Relaxed structures from a DFT study of interstitial B at the prismatic ⟨a⟩ edge dislocation in Zr (P63/mmc)

They can include metastable forms and reference structures, such as a clean host or a free molecule. Learned potentials proposed many of the starting structures, and made any amorphous part.

The defect in the dipole's cell (BZr648), relaxed in PBEsol with the first 422 atoms held:
649
Lattice="42.8226 0 0 1.4974 33.2304 0 0 0 10.2462" pbc="T T T"
Zr 32.232 1.549 0.002
Zr 35.514 1.585 0.002
Zr 38.797 1.658 0.001
Zr 42.098 1.768 0.001
Zr 2.595 1.905 0.001
Zr 5.899 1.98 0.001
Zr 9.207 1.999 0
Zr 12.515 1.992 0
Zr 15.815 1.95 0.001
Zr 27.325 4.314 0.002
Zr 30.59 4.271 0.002
Zr 33.858 4.281 0.002
Zr 37.131 4.336 0.002
Zr 24.057 4.397 0.002
Zr 40.414 4.427 0.001
Zr 20.778 4.509 0.001
Zr 0.894 4.551 0.001
Zr 17.471 4.646 0.001
Zr 4.231 4.682 0.001
Zr 7.544 4.727 0
Zr 10.853 4.735 0
Zr 14.162 4.714 0.001
Zr 28.981 7.032 0.002
Zr 32.212 7.011 0.002
Zr 35.45 7.041 0.002
Zr 25.745 7.098 0.002
Zr 38.702 7.116 0.001
Zr 22.488 7.199 0.002
Zr 41.988 7.227 0.001
Zr 19.185 7.325 0.002
Zr 2.51 7.369 0
Zr 5.886 7.537 -0.001
Zr 15.815 7.493 0.002
Zr 9.193 7.571 0
Zr 12.492 7.559 0
Zr 27.467 9.833 0.002
Zr 30.615 9.784 0.002
Zr 33.768 9.786 0.002
Zr 36.917 9.84 0.002
Zr 24.33 9.92 0.002
Zr 40.05 9.937 0.001
Zr 21.213 10.041 0.002
Zr 43.151 10.082 0
Zr 18.153 10.219 0.001
Zr 3.355 10.304 0
Zr 6.324 10.525 0
Zr 15.158 10.459 0
Zr 9.267 10.57 -0.001
Zr 12.204 10.558 0.001
Zr 29.077 12.608 0.002
Zr 32.178 12.577 0.002
Zr 35.278 12.61 0.002
Zr 38.373 12.695 0.002
Zr 41.447 12.831 0.001
Zr 1.659 13.036 0
Zr 19.847 12.976 0.001
Zr 4.687 13.236 0
Zr 16.818 13.181 0.001
Zr 7.727 13.33 0
Zr 10.751 13.344 0
Zr 13.777 13.309 0.001
Zr 36.757 15.468 0.002
Zr 39.818 15.588 0.002
Zr 42.86 15.772 0.001
Zr 3.085 15.954 0
Zr 15.351 16.044 0
Zr 6.154 16.076 0
Zr 9.221 16.135 0
Zr 12.281 16.124 0
Zr 38.214 18.342 0.002
Zr 41.251 18.511 0.001
Zr 1.485 18.677 0.001
Zr 4.565 18.797 0
Zr 7.654 18.88 0
Zr 10.747 18.906 0
Zr 13.839 18.861 0
Zr 39.639 21.227 0.002
Zr 42.685 21.39 0.002
Zr 2.952 21.513 0.001
Zr 6.061 21.604 0
Zr 12.302 21.647 0
Zr 9.18 21.653 0
Zr 38.037 23.979 0.003
Zr 41.047 24.099 0.002
Zr 1.312 24.213 0.001
Zr 4.434 24.31 0.001
Zr 7.579 24.374 0
Zr 10.735 24.395 0
Zr 38.808 26.79 0.002
Zr 42.164 26.887 0.002
Zr 2.624 26.989 0.001
Zr 5.873 27.066 0.001
Zr 9.109 27.109 0
Zr 12.341 27.111 0
Zr 40.378 29.477 0.001
Zr 43.692 29.613 0.001
Zr 4.163 29.723 0.001
Zr 7.441 29.791 0
Zr 10.717 29.817 0
Zr 38.689 32.14 0.002
Zr 41.984 32.232 0.001
Zr 2.478 32.367 0.001
Zr 5.774 32.464 0.001
Zr 9.064 32.509 0
Zr 12.359 32.514 0
Zr 33.878 0.727 2.563
Zr 37.167 0.782 2.563
Zr 40.465 0.885 2.563
Zr 0.959 1.019 2.562
Zr 4.252 1.104 2.562
Zr 7.548 1.144 2.562
Zr 10.858 1.146 2.562
Zr 14.158 1.115 2.562
Zr 28.945 3.427 2.563
Zr 32.221 3.416 2.563
Zr 35.497 3.45 2.563
Zr 38.778 3.525 2.563
Zr 42.074 3.641 2.563
Zr 19.111 3.702 2.562
Zr 2.565 3.772 2.562
Zr 5.868 3.815 2.562
Zr 9.192 3.811 2.562
Zr 12.52 3.81 2.562
Zr 15.829 3.793 2.562
Zr 30.59 6.118 2.563
Zr 33.822 6.127 2.563
Zr 24.126 6.227 2.563
Zr 27.36 6.154 2.563
Zr 37.06 6.177 2.563
Zr 20.871 6.325 2.563
Zr 40.314 6.259 2.563
Zr 0.78 6.364 2.562
Zr 4.149 6.444 2.561
Zr 7.514 6.436 2.561
Zr 10.855 6.436 2.562
Zr 14.204 6.439 2.563
Zr 17.565 6.43 2.563
Zr 32.183 8.837 2.564
Zr 25.886 8.916 2.563
Zr 29.029 8.854 2.564
Zr 35.339 8.866 2.564
Zr 38.481 8.937 2.563
Zr 22.765 9.011 2.563
Zr 41.598 9.038 2.562
Zr 19.672 9.122 2.563
Zr 1.852 9.156 2.561
Zr 7.788 9.242 2.561
Zr 10.742 9.245 2.56
Zr 13.693 9.245 2.559
Zr 4.849 9.253 2.56
Zr 16.643 9.253 2.563
Zr 27.494 11.63 2.563
Zr 30.61 11.58 2.564
Zr 33.733 11.583 2.563
Zr 36.851 11.641 2.563
Zr 24.39 11.719 2.563
Zr 39.957 11.738 2.563
Zr 21.299 11.835 2.563
Zr 43.042 11.869 2.562
Zr 3.256 12.031 2.561
Zr 18.245 11.991 2.562
Zr 6.252 12.135 2.561
Zr 9.245 12.12 2.561
Zr 12.247 12.128 2.562
Zr 15.234 12.129 2.562
Zr 35.254 14.362 2.564
Zr 38.341 14.453 2.564
Zr 41.419 14.58 2.563
Zr 1.649 14.751 2.562
Zr 4.686 14.91 2.562
Zr 16.806 14.877 2.562
Zr 7.721 14.977 2.562
Zr 10.741 14.984 2.562
Zr 13.764 14.97 2.562
Zr 36.75 17.173 2.564
Zr 39.817 17.304 2.563
Zr 42.862 17.494 2.562
Zr 3.083 17.668 2.562
Zr 6.146 17.778 2.561
Zr 9.209 17.829 2.561
Zr 12.265 17.821 2.561
Zr 38.212 20.021 2.564
Zr 41.238 20.234 2.563
Zr 1.455 20.429 2.563
Zr 4.534 20.555 2.562
Zr 7.631 20.631 2.562
Zr 10.731 20.654 2.562
Zr 39.538 22.972 2.564
Zr 42.577 23.181 2.563
Zr 2.863 23.314 2.562
Zr 6 23.404 2.562
Zr 12.303 23.443 2.561
Zr 9.15 23.45 2.561
Zr 40.446 25.893 2.564
Zr 43.78 26.027 2.563
Zr 4.234 26.131 2.562
Zr 7.483 26.199 2.562
Zr 10.718 26.221 2.562
Zr 38.716 28.563 2.563
Zr 42.052 28.706 2.563
Zr 2.528 28.824 2.562
Zr 5.808 28.908 2.562
Zr 9.079 28.956 2.562
Zr 12.346 28.957 2.561
Zr 37.046 31.26 2.563
Zr 40.349 31.346 2.563
Zr 43.67 31.486 2.562
Zr 4.143 31.59 2.562
Zr 7.425 31.656 2.562
Zr 10.708 31.683 2.562
Zr 13.991 31.662 2.562
Zr 32.232 1.549 5.125
Zr 35.515 1.585 5.125
Zr 38.797 1.658 5.125
Zr 42.098 1.768 5.124
Zr 2.595 1.905 5.124
Zr 5.899 1.98 5.124
Zr 9.207 1.999 5.123
Zr 12.515 1.992 5.123
Zr 15.815 1.95 5.124
Zr 27.325 4.314 5.125
Zr 30.59 4.271 5.125
Zr 33.857 4.28 5.125
Zr 37.131 4.336 5.125
Zr 24.057 4.397 5.125
Zr 40.414 4.427 5.124
Zr 20.778 4.509 5.124
Zr 0.894 4.551 5.124
Zr 17.471 4.646 5.124
Zr 4.231 4.682 5.124
Zr 7.544 4.728 5.123
Zr 10.853 4.735 5.123
Zr 14.162 4.714 5.124
Zr 28.981 7.032 5.125
Zr 32.212 7.011 5.125
Zr 35.45 7.041 5.125
Zr 25.745 7.098 5.125
Zr 38.702 7.116 5.125
Zr 22.489 7.199 5.125
Zr 41.988 7.227 5.124
Zr 19.185 7.325 5.125
Zr 2.51 7.369 5.123
Zr 5.886 7.537 5.122
Zr 15.815 7.493 5.125
Zr 9.193 7.571 5.123
Zr 12.492 7.559 5.123
Zr 27.467 9.833 5.125
Zr 30.615 9.784 5.125
Zr 33.768 9.786 5.125
Zr 36.917 9.84 5.125
Zr 24.33 9.92 5.125
Zr 40.05 9.937 5.124
Zr 21.213 10.041 5.125
Zr 43.151 10.082 5.123
Zr 18.153 10.219 5.124
Zr 3.355 10.304 5.123
Zr 6.324 10.525 5.123
Zr 15.158 10.459 5.123
Zr 9.267 10.57 5.123
Zr 12.204 10.558 5.124
Zr 29.077 12.608 5.125
Zr 32.178 12.577 5.125
Zr 35.278 12.609 5.125
Zr 38.373 12.694 5.125
Zr 41.447 12.831 5.124
Zr 1.659 13.036 5.123
Zr 19.847 12.975 5.125
Zr 4.687 13.236 5.123
Zr 16.818 13.181 5.124
Zr 7.727 13.33 5.123
Zr 10.75 13.344 5.123
Zr 13.776 13.309 5.124
Zr 36.757 15.468 5.125
Zr 39.818 15.588 5.125
Zr 42.86 15.772 5.124
Zr 3.085 15.954 5.123
Zr 15.351 16.044 5.124
Zr 6.154 16.076 5.123
Zr 9.221 16.135 5.123
Zr 12.281 16.124 5.123
Zr 38.214 18.342 5.125
Zr 41.251 18.511 5.124
Zr 1.485 18.677 5.124
Zr 4.565 18.797 5.123
Zr 7.654 18.88 5.123
Zr 10.747 18.906 5.123
Zr 13.839 18.861 5.123
Zr 39.639 21.227 5.125
Zr 42.685 21.39 5.125
Zr 2.952 21.513 5.124
Zr 6.061 21.604 5.123
Zr 12.302 21.647 5.123
Zr 9.18 21.653 5.123
Zr 38.036 23.979 5.126
Zr 41.047 24.099 5.125
Zr 1.312 24.213 5.125
Zr 4.434 24.31 5.124
Zr 7.579 24.374 5.123
Zr 10.735 24.395 5.123
Zr 38.808 26.79 5.125
Zr 42.164 26.887 5.125
Zr 2.624 26.989 5.124
Zr 5.873 27.066 5.124
Zr 9.109 27.109 5.123
Zr 12.341 27.111 5.123
Zr 40.378 29.477 5.124
Zr 43.693 29.613 5.124
Zr 4.163 29.723 5.124
Zr 7.441 29.791 5.123
Zr 10.717 29.817 5.123
Zr 38.689 32.14 5.125
Zr 41.984 32.232 5.124
Zr 2.478 32.367 5.124
Zr 5.774 32.464 5.124
Zr 9.064 32.509 5.124
Zr 12.359 32.514 5.123
Zr 33.878 0.727 7.686
Zr 37.167 0.782 7.686
Zr 40.465 0.885 7.686
Zr 0.959 1.019 7.685
Zr 4.252 1.104 7.685
Zr 7.547 1.144 7.685
Zr 10.857 1.146 7.685
Zr 14.158 1.115 7.685
Zr 28.945 3.427 7.686
Zr 32.221 3.416 7.686
Zr 35.497 3.45 7.686
Zr 38.778 3.526 7.686
Zr 42.074 3.641 7.686
Zr 19.111 3.702 7.685
Zr 2.565 3.772 7.686
Zr 5.868 3.815 7.685
Zr 9.192 3.811 7.685
Zr 12.52 3.81 7.685
Zr 15.829 3.793 7.685
Zr 30.59 6.118 7.686
Zr 33.822 6.127 7.686
Zr 24.126 6.227 7.686
Zr 27.36 6.154 7.686
Zr 37.06 6.177 7.686
Zr 20.871 6.325 7.686
Zr 40.314 6.259 7.686
Zr 0.78 6.364 7.685
Zr 4.149 6.444 7.684
Zr 7.513 6.436 7.684
Zr 10.855 6.436 7.685
Zr 14.203 6.439 7.686
Zr 17.565 6.43 7.686
Zr 32.183 8.837 7.687
Zr 25.886 8.916 7.686
Zr 29.029 8.854 7.687
Zr 35.339 8.866 7.687
Zr 38.481 8.937 7.686
Zr 22.765 9.011 7.686
Zr 41.598 9.038 7.685
Zr 19.672 9.122 7.686
Zr 1.852 9.156 7.684
Zr 7.788 9.242 7.684
Zr 10.742 9.245 7.683
Zr 13.693 9.245 7.682
Zr 4.849 9.253 7.683
Zr 16.643 9.253 7.686
Zr 27.495 11.63 7.686
Zr 30.61 11.58 7.687
Zr 33.733 11.583 7.687
Zr 36.851 11.641 7.686
Zr 24.39 11.719 7.686
Zr 39.957 11.738 7.686
Zr 21.299 11.835 7.686
Zr 43.042 11.869 7.685
Zr 3.256 12.031 7.684
Zr 18.245 11.991 7.685
Zr 6.252 12.135 7.684
Zr 9.245 12.12 7.684
Zr 12.247 12.129 7.685
Zr 15.234 12.129 7.685
Zr 35.254 14.362 7.687
Zr 38.341 14.453 7.687
Zr 41.419 14.58 7.686
Zr 1.649 14.751 7.685
Zr 4.686 14.91 7.685
Zr 16.806 14.877 7.685
Zr 7.721 14.977 7.685
Zr 10.741 14.984 7.685
Zr 13.764 14.969 7.685
Zr 36.75 17.173 7.687
Zr 39.817 17.304 7.686
Zr 42.862 17.494 7.685
Zr 3.083 17.668 7.685
Zr 6.146 17.778 7.684
Zr 9.209 17.829 7.684
Zr 12.265 17.821 7.684
Zr 38.212 20.021 7.687
Zr 41.238 20.234 7.686
Zr 1.455 20.429 7.686
Zr 4.534 20.555 7.685
Zr 7.631 20.631 7.685
Zr 10.731 20.654 7.685
Zr 39.538 22.973 7.687
Zr 42.577 23.181 7.686
Zr 2.863 23.314 7.685
Zr 6 23.404 7.685
Zr 12.303 23.443 7.684
Zr 9.15 23.45 7.684
Zr 40.446 25.893 7.687
Zr 43.78 26.027 7.686
Zr 4.234 26.131 7.685
Zr 7.483 26.199 7.685
Zr 10.719 26.221 7.684
Zr 38.716 28.563 7.686
Zr 42.052 28.706 7.686
Zr 2.528 28.824 7.685
Zr 5.808 28.908 7.685
Zr 9.079 28.956 7.684
Zr 12.346 28.957 7.685
Zr 37.046 31.26 7.686
Zr 40.349 31.346 7.686
Zr 43.67 31.486 7.686
Zr 4.143 31.59 7.685
Zr 7.425 31.656 7.685
Zr 10.708 31.683 7.685
Zr 13.991 31.662 7.685
Zr 25.671 1.619 0.001
Zr 28.947 1.562 0.002
Zr 25.979 12.682 0.002
Zr 22.897 12.8 0.001
Zr 30.64 15.4 0.01
Zr 33.696 15.401 0.004
Zr 27.573 15.458 0.005
Zr 24.51 15.569 0.002
Zr 29.143 18.249 0.019
Zr 32.17 18.233 0.01
Zr 26.099 18.336 0.006
Zr 35.18 18.255 0.006
Zr 30.678 21.064 0.015
Zr 33.661 21.102 0.015
Zr 36.643 21.099 0.01
Zr 32.162 23.98 0.025
Zr 35.103 23.993 0.01
Zr 28.761 26.774 0.046
Zr 32.104 26.795 0.026
Zr 35.445 26.798 0.013
Zr 27.12 29.402 0.01
Zr 30.424 29.415 0.012
Zr 33.754 29.421 0.011
Zr 37.08 29.421 0.003
Zr 28.783 32.103 0.005
Zr 32.088 32.084 0.007
Zr 35.397 32.091 0.003
Zr 15.647 32.484 -0.001
Zr 27.713 21.071 0.062
Zr 29.27 23.949 0.055
Zr 26.378 23.913 0.316
Zr 21.435 17.456 2.549
Zr 26.099 20.045 2.549
Zr 23.047 20.178 2.533
Zr 20.002 20.405 2.545
Zr 21.68 23.169 2.516
Zr 18.583 23.295 2.54
Zr 23.801 25.851 2.529
Zr 20.431 26.003 2.527
Zr 17.175 26.122 2.542
Zr 25.444 28.624 2.545
Zr 22.172 28.714 2.522
Zr 18.881 28.816 2.541
Zr 20.537 31.506 2.544
Zr 27.296 0.745 2.562
Zr 30.584 0.72 2.564
Zr 24.008 0.815 2.561
Zr 20.719 0.938 2.554
Zr 17.436 1.042 2.557
Zr 25.674 3.482 2.562
Zr 22.401 3.578 2.562
Zr 32.162 14.324 2.568
Zr 25.983 14.442 2.564
Zr 29.071 14.359 2.568
Zr 22.905 14.56 2.559
Zr 19.844 14.709 2.558
Zr 30.625 17.099 2.578
Zr 33.685 17.095 2.571
Zr 27.558 17.169 2.568
Zr 24.492 17.295 2.563
Zr 18.393 17.638 2.553
Zr 15.332 17.754 2.559
Zr 29.128 19.901 2.607
Zr 32.157 19.877 2.58
Zr 35.177 19.908 2.573
Zr 16.927 20.533 2.552
Zr 13.832 20.614 2.558
Zr 30.723 22.635 2.581
Zr 33.633 22.662 2.584
Zr 36.565 22.728 2.576
Zr 24.692 22.885 2.593
Zr 15.447 23.387 2.551
Zr 30.48 25.65 2.604
Zr 33.76 25.668 2.581
Zr 37.065 25.711 2.569
Zr 27.153 25.836 2.635
Zr 13.946 26.192 2.555
Zr 28.813 28.526 2.582
Zr 32.099 28.496 2.578
Zr 35.403 28.512 2.57
Zr 15.608 28.907 2.553
Zr 30.441 31.242 2.569
Zr 33.741 31.237 2.57
Zr 27.132 31.285 2.557
Zr 23.823 31.386 2.554
Zr 17.266 31.597 2.553
Zr 27.819 22.757 2.708
Zr 23.178 24.068 5.044
Zr 21.991 26.925 5.035
Zr 25.673 1.622 5.122
Zr 28.95 1.565 5.127
Zr 22.396 1.716 5.122
Zr 19.1 1.849 5.119
Zr 25.98 12.681 5.125
Zr 22.897 12.797 5.123
Zr 30.637 15.407 5.133
Zr 33.694 15.404 5.128
Zr 27.573 15.459 5.127
Zr 24.509 15.562 5.123
Zr 21.455 15.719 5.117
Zr 18.415 15.91 5.121
Zr 32.155 18.246 5.137
Zr 26.1 18.324 5.115
Zr 35.174 18.259 5.13
Zr 23.039 18.456 5.116
Zr 19.997 18.646 5.112
Zr 16.924 18.772 5.117
Zr 24.636 21.134 5.088
Zr 30.642 21.1 5.141
Zr 33.646 21.111 5.14
Zr 36.638 21.1 5.133
Zr 21.612 21.369 5.097
Zr 18.516 21.501 5.112
Zr 15.414 21.59 5.117
Zr 26.217 24.025 5.091
Zr 35.096 23.995 5.147
Zr 20.13 24.202 5.103
Zr 17.022 24.303 5.107
Zr 13.887 24.371 5.118
Zr 32.122 26.798 5.147
Zr 35.452 26.799 5.134
Zr 25.399 26.877 5.074
Zr 18.78 26.994 5.097
Zr 15.561 27.071 5.114
Zr 27.133 29.442 5.115
Zr 30.447 29.433 5.141
Zr 33.764 29.426 5.135
Zr 37.082 29.422 5.127
Zr 23.787 29.523 5.115
Zr 17.25 29.745 5.107
Zr 20.518 29.661 5.09
Zr 13.987 29.802 5.121
Zr 28.788 32.113 5.126
Zr 32.093 32.092 5.132
Zr 35.4 32.094 5.127
Zr 25.503 32.168 5.123
Zr 22.202 32.304 5.112
Zr 18.919 32.415 5.115
Zr 15.644 32.486 5.12
Zr 29.128 18.256 5.15
Zr 27.637 21.128 5.202
Zr 29.186 23.979 5.232
Zr 32.142 23.987 5.177
Zr 28.812 26.798 5.152
Zr 23.673 25.957 7.506
Zr 24.701 22.935 7.558
Zr 21.662 23.149 7.647
Zr 20.409 26.021 7.649
Zr 25.463 28.64 7.65
Zr 27.291 0.744 7.688
Zr 30.583 0.719 7.69
Zr 24.012 0.816 7.682
Zr 20.712 0.939 7.68
Zr 17.433 1.045 7.681
Zr 25.674 3.482 7.687
Zr 22.401 3.579 7.685
Zr 32.161 14.325 7.69
Zr 25.981 14.44 7.688
Zr 29.069 14.358 7.691
Zr 22.904 14.557 7.683
Zr 19.844 14.708 7.683
Zr 30.62 17.102 7.7
Zr 33.683 17.099 7.69
Zr 27.552 17.166 7.693
Zr 24.489 17.283 7.683
Zr 21.431 17.449 7.676
Zr 18.39 17.64 7.679
Zr 15.332 17.755 7.684
Zr 29.116 19.91 7.711
Zr 32.145 19.882 7.696
Zr 35.169 19.907 7.693
Zr 26.088 20.003 7.688
Zr 23.028 20.171 7.664
Zr 19.999 20.404 7.666
Zr 16.926 20.532 7.677
Zr 13.831 20.614 7.684
Zr 30.651 22.652 7.701
Zr 33.608 22.663 7.701
Zr 36.561 22.726 7.697
Zr 18.571 23.295 7.672
Zr 15.444 23.388 7.677
Zr 27.07 25.749 7.662
Zr 30.481 25.662 7.733
Zr 33.76 25.667 7.704
Zr 37.065 25.71 7.694
Zr 17.173 26.122 7.667
Zr 13.944 26.193 7.68
Zr 28.78 28.528 7.699
Zr 32.089 28.498 7.702
Zr 35.401 28.511 7.695
Zr 22.104 28.728 7.651
Zr 18.86 28.828 7.659
Zr 15.605 28.909 7.676
Zr 30.429 31.243 7.695
Zr 33.737 31.236 7.693
Zr 27.13 31.277 7.691
Zr 23.812 31.398 7.671
Zr 20.528 31.506 7.67
Zr 17.258 31.599 7.677
Zr 27.649 22.784 7.797
B 25.251 24.826 8.805
Zr 22.398 1.717 10.242
Zr 19.102 1.847 10.244
Zr 21.458 15.725 10.241
Zr 18.417 15.914 10.243
Zr 23.058 18.475 10.235
Zr 20.008 18.657 10.235
Zr 16.928 18.775 10.241
Zr 24.663 21.209 10.203
Zr 21.628 21.373 10.232
Zr 18.532 21.501 10.234
Zr 15.422 21.592 10.238
Zr 23.33 24.143 10.17
Zr 20.169 24.208 10.221
Zr 17.036 24.307 10.233
Zr 13.892 24.371 10.242
Zr 25.314 26.753 10.222
Zr 22.055 26.888 10.223
Zr 18.803 26.992 10.221
Zr 15.568 27.07 10.235
Zr 23.818 29.534 10.217
Zr 20.527 29.643 10.229
Zr 17.261 29.738 10.237
Zr 13.991 29.801 10.244
Zr 25.5 32.17 10.243
Zr 22.21 32.293 10.237
Zr 18.924 32.41 10.236

The defect in the perfect supercell (BZr256), relaxed in PBEsol with the first 40 atoms held:
257
Lattice="25.4644 0 0 12.7322 22.0528 0 0 0 10.2462" pbc="T T T"
Zr 17.507 4.594 0
Zr 17.507 10.108 0
Zr 12.732 12.864 0
Zr 22.281 12.864 0
Zr 27.056 15.621 0
Zr 30.239 15.621 0
Zr 33.422 15.621 0
Zr 28.648 18.377 0
Zr 31.831 18.377 0
Zr 30.239 21.134 0
Zr 17.507 0.919 2.562
Zr 17.507 6.432 2.562
Zr 15.915 9.189 2.562
Zr 19.098 9.189 2.562
Zr 14.324 11.945 2.562
Zr 17.507 11.945 2.562
Zr 20.69 11.945 2.562
Zr 9.549 14.702 2.562
Zr 25.464 14.702 2.562
Zr 30.239 17.459 2.562
Zr 17.507 4.594 5.123
Zr 17.507 10.108 5.123
Zr 12.732 12.864 5.123
Zr 22.281 12.864 5.123
Zr 27.056 15.621 5.123
Zr 30.239 15.621 5.123
Zr 33.422 15.621 5.123
Zr 28.648 18.377 5.123
Zr 31.831 18.377 5.123
Zr 30.239 21.134 5.123
Zr 17.507 0.919 7.685
Zr 17.507 6.432 7.685
Zr 15.915 9.189 7.685
Zr 19.098 9.189 7.685
Zr 14.324 11.945 7.685
Zr 17.507 11.945 7.685
Zr 20.69 11.945 7.685
Zr 9.549 14.702 7.685
Zr 25.464 14.702 7.685
Zr 30.239 17.459 7.685
Zr 9.556 1.847 0.009
Zr 12.741 1.839 0.002
Zr 15.918 1.838 0.001
Zr 19.097 1.838 0
Zr 22.274 1.839 0.003
Zr 25.46 1.846 0.01
Zr 6.377 7.353 0.009
Zr 15.919 7.353 -0.001
Zr 19.097 7.353 -0.001
Zr 28.638 7.353 0.01
Zr 7.963 10.115 0.002
Zr 14.327 10.109 -0.001
Zr 20.689 10.109 -0.001
Zr 23.87 10.112 0
Zr 27.051 10.114 0.002
Zr 30.24 10.107 0.003
Zr 9.551 12.867 0.001
Zr 15.916 12.862 -0.001
Zr 19.099 12.862 -0.001
Zr 25.464 12.867 0
Zr 28.648 12.865 0.001
Zr 31.831 12.865 0.002
Zr 11.141 15.619 0
Zr 20.692 15.615 0
Zr 23.875 15.619 0
Zr 12.73 18.371 0.003
Zr 22.285 18.371 0.002
Zr 25.465 18.377 0.001
Zr 35.014 18.377 0.002
Zr 14.328 21.126 0.01
Zr 20.687 21.125 0.009
Zr 23.872 21.135 0.004
Zr 27.056 21.134 0.002
Zr 33.422 21.134 0.002
Zr 36.607 21.135 0.005
Zr 4.775 0.875 2.492
Zr 3.144 3.698 2.49
Zr 6.404 3.697 2.491
Zr 1.559 0.9 2.558
Zr 7.99 0.9 2.554
Zr 11.153 0.915 2.562
Zr 14.329 0.917 2.564
Zr 20.683 0.918 2.564
Zr 23.86 0.915 2.563
Zr 9.58 3.682 2.556
Zr 12.739 3.676 2.559
Zr 15.917 3.675 2.562
Zr 19.095 3.675 2.561
Zr 22.273 3.677 2.559
Zr 25.434 3.684 2.556
Zr 11.148 6.436 2.555
Zr 14.326 6.433 2.561
Zr 20.687 6.433 2.561
Zr 23.863 6.437 2.556
Zr 4.775 6.47 2.555
Zr 7.978 6.455 2.555
Zr 27.033 6.454 2.556
Zr 6.369 9.202 2.562
Zr 9.553 9.194 2.558
Zr 12.734 9.19 2.561
Zr 22.278 9.19 2.562
Zr 25.46 9.193 2.56
Zr 28.644 9.201 2.562
Zr 11.141 11.947 2.562
Zr 23.871 11.948 2.562
Zr 30.238 11.949 2.562
Zr 7.959 11.951 2.564
Zr 27.052 11.95 2.563
Zr 12.73 14.699 2.561
Zr 15.915 14.699 2.561
Zr 19.098 14.698 2.562
Zr 22.282 14.699 2.562
Zr 28.647 14.704 2.562
Zr 31.829 14.703 2.562
Zr 17.506 17.448 2.556
Zr 11.137 17.453 2.564
Zr 14.321 17.451 2.559
Zr 20.692 17.452 2.56
Zr 23.875 17.453 2.564
Zr 27.057 17.458 2.562
Zr 33.42 17.458 2.562
Zr 12.723 20.205 2.563
Zr 15.908 20.185 2.556
Zr 19.106 20.184 2.556
Zr 22.29 20.206 2.562
Zr 25.467 20.213 2.562
Zr 28.648 20.213 2.562
Zr 31.829 20.213 2.562
Zr 35.01 20.213 2.563
B 4.772 2.757 3.843
Zr 9.578 1.83 5.129
Zr 12.74 1.837 5.126
Zr 15.919 1.838 5.124
Zr 19.097 1.838 5.123
Zr 22.275 1.837 5.126
Zr 25.434 1.831 5.129
Zr 7.992 4.615 5.128
Zr 11.155 4.598 5.122
Zr 14.331 4.596 5.121
Zr 20.684 4.596 5.121
Zr 23.861 4.599 5.123
Zr 27.025 4.613 5.13
Zr 6.375 7.381 5.129
Zr 9.559 7.362 5.122
Zr 12.736 7.353 5.122
Zr 15.918 7.353 5.123
Zr 19.098 7.353 5.123
Zr 22.279 7.353 5.123
Zr 25.456 7.36 5.123
Zr 28.64 7.382 5.128
Zr 7.961 10.116 5.126
Zr 11.145 10.113 5.121
Zr 14.326 10.108 5.123
Zr 20.689 10.108 5.123
Zr 23.87 10.113 5.121
Zr 27.054 10.114 5.125
Zr 30.24 10.118 5.129
Zr 9.551 12.867 5.124
Zr 15.917 12.863 5.123
Zr 19.099 12.863 5.123
Zr 25.463 12.867 5.123
Zr 28.648 12.868 5.123
Zr 31.831 12.868 5.124
Zr 11.14 15.619 5.123
Zr 14.322 15.615 5.121
Zr 17.508 15.617 5.123
Zr 20.693 15.616 5.121
Zr 23.875 15.618 5.123
Zr 12.729 18.372 5.126
Zr 15.913 18.365 5.123
Zr 19.102 18.365 5.123
Zr 22.286 18.373 5.125
Zr 25.467 18.376 5.123
Zr 35.012 18.377 5.124
Zr 14.303 21.112 5.129
Zr 17.507 21.098 5.131
Zr 20.712 21.112 5.129
Zr 23.882 21.13 5.129
Zr 27.059 21.133 5.124
Zr 33.42 21.133 5.124
Zr 36.598 21.13 5.13
Zr 3.145 1.817 5.198
Zr 6.404 1.818 5.194
Zr 4.775 4.638 5.195
Zr 1.549 0.895 7.71
Zr 4.774 0.898 7.7
Zr 7.996 0.894 7.708
Zr 11.154 0.916 7.692
Zr 14.33 0.917 7.686
Zr 20.683 0.917 7.686
Zr 23.857 0.916 7.694
Zr 3.166 3.685 7.7
Zr 6.386 3.688 7.7
Zr 9.553 3.668 7.675
Zr 12.739 3.674 7.682
Zr 15.917 3.675 7.685
Zr 19.096 3.675 7.684
Zr 22.273 3.674 7.683
Zr 25.458 3.666 7.675
Zr 7.953 6.44 7.675
Zr 11.139 6.431 7.68
Zr 14.324 6.432 7.683
Zr 20.689 6.432 7.684
Zr 23.873 6.431 7.682
Zr 27.059 6.441 7.675
Zr 4.772 6.478 7.709
Zr 6.371 9.202 7.692
Zr 9.551 9.196 7.682
Zr 12.732 9.189 7.683
Zr 22.281 9.189 7.684
Zr 25.461 9.196 7.682
Zr 28.642 9.202 7.692
Zr 11.141 11.947 7.685
Zr 23.871 11.947 7.685
Zr 7.959 11.952 7.687
Zr 27.053 11.951 7.685
Zr 30.238 11.952 7.688
Zr 12.731 14.699 7.684
Zr 15.915 14.701 7.684
Zr 19.098 14.701 7.684
Zr 22.282 14.699 7.685
Zr 28.646 14.704 7.686
Zr 31.83 14.704 7.686
Zr 11.136 17.454 7.686
Zr 14.319 17.452 7.683
Zr 17.506 17.459 7.681
Zr 20.694 17.452 7.682
Zr 23.876 17.453 7.685
Zr 27.057 17.457 7.685
Zr 33.419 17.457 7.686
Zr 12.722 20.203 7.694
Zr 15.904 20.214 7.675
Zr 19.107 20.213 7.675
Zr 22.29 20.203 7.692
Zr 25.47 20.212 7.688
Zr 28.649 20.214 7.686
Zr 31.828 20.214 7.686
Zr 35.006 20.211 7.689
Zr 3.163 1.826 10.233
Zr 6.384 1.829 10.231
Zr 4.776 4.616 10.232
Zr 8 4.618 10.222
Zr 11.156 4.598 10.237
Zr 14.331 4.596 10.245
Zr 20.684 4.597 10.245
Zr 23.86 4.597 10.238
Zr 27.016 4.619 10.222
Zr 9.56 7.363 10.237
Zr 12.74 7.355 10.242
Zr 22.276 7.355 10.243
Zr 25.456 7.363 10.239
Zr 11.146 10.113 10.245
Zr 14.323 15.614 10.245
Zr 17.507 15.614 10.243
Zr 15.911 18.365 10.238
Zr 19.104 18.364 10.239
Zr 17.509 21.088 10.223
